First-principles data

## self-supported h-BN sheet one atomic layer thick, one impact of a neutral 5 eV F atom, incident along the normal, on a line that passes 0.71 Å from B at the top and 0.73 Å from N at the top, slab at 0 K
r2SCAN molecular dynamics results
remark: one trajectory, not a mean
max. F depth relative to the highest host atom (positive below, negative above): -1.09 Å
r<sub>min</sub>(projectile–B) over the trajectory: 1.22 Å
r<sub>min</sub>(projectile–N) over the trajectory: 1.56 Å
highest recoil energy among the slab's boron atoms: 0.82 eV
highest recoil energy among the slab's nitrogen atoms: 2.90 eV